Simulation summary

At the r²SCAN+D4 level, BiSbSe$_2$S (space group P$\bar{6}$m2) (orbitals: Bi S Sb Se) shows a Sb p-orbital character of the VBM in the freestanding monolayer of 1 %, a monolayer VBM Se(s) fraction of 0.00 %, a Se p-orbital character of the VBM in the freestanding monolayer of 54 %, a relative Bi-s weight at the conduction band edge of the isolated layer of 1 %, a relative Bi-p weight at the conduction band edge of the isolated layer of 25 % and a relative S-s weight at the conduction band edge of the isolated layer of 9 %.